DFT results

Formula, System, Method, Remark, Polarization switching barrier [meV per formula unit], E_reversed − E_initial (dopants fixed in place) [meV per formula unit], "c-axis spontaneous polarization, half the polarization change on switching [μC/cm2]"
polar Pca2₁ phase of ZrO2 doped with N on 3.12% of anion sites and compensated by vacancies on 1.56% of O sites, "(001) film, biaxial strain of -2%, Zr32O61N2 cell, uniform switching in which the structure passes through the tetragonal phase", r2SCAN meta-GGA, not checked against measurements, 34.5, 13.7, 54.0